Simulation summary

Within MACE-MPA-0 (machine-learned potential), Zn2AsBr (P3m1) (remark: without LO-TO splitting) is found to have a highest zone-center phonon frequency of 233 cm⁻¹.

FeAu2Ni (P4/mmm) was studied in EAM (force field) (remark: without LO-TO splitting), where its highest zone-center phonon frequency equals 205 cm⁻¹.